Formula	Symmetry	Case	Theory	Cleavage energy per unit area [meV Å⁻²]	Direction-averaged surface stress (tensile positive) [N/m]
GeTe	R-3m, #166	(0001) slab, Te-terminated, with Ge beneath	r²SCAN+rVV10	18.7	0.0